DFT results

[HSE06] Rb2NaGaSb2 (Ibam): theoretical band gap = 1.27 eV
[r2SCAN] Pd9AgZn2 (P4/mmm): unscreened free-carrier plasma energy ħω_p = 5.10 eV, lowest principal unscreened plasma frequency = 4.99 eV, −Re(ε)/Im(ε) at a wavelength of 633 nm = 0.58, αs (opaque sample) = 29 %, visible light transmittance of a 10 nm film = 26 %, hyperbolic window width = 0.00 eV
[r2SCAN] CaSn (Cmcm): imaginary dielectric function ε2 (interband only) at 3 eV = 17, imaginary dielectric function ε2 (interband only) at 5 eV = 6.0
[r2SCAN] LaSc3Pt2 (Pmc2_1): density of electronic states at εF = 0.59 per eV per atom